Simulation summary

compound & system & theory & remark & ¹⁷O QCC (C_Q) [MHz] \\
\hline
melt-quenched amorphous InGaZnO$_4$ (quench rate 270 K/ps) & O atom (bonded to 3 Ga and 1 Zn; 3.10 Å from the defect) at interstitial H (charge -1; as a hydroxyl; nearest metals Zn at 2.5 Å, Ga at 2.8 Å, In at 2.9 Å, Zn at 3.0 Å and Ga at 3.1 Å) & LAK on r²SCAN geometries & such values missed their lab check; a learned potential made the glass; metals trap two of the electrons, and in HSE06 such forms are almost never as stable as charge +1; includes a lasting rearrangement of the glass & 3.33 \\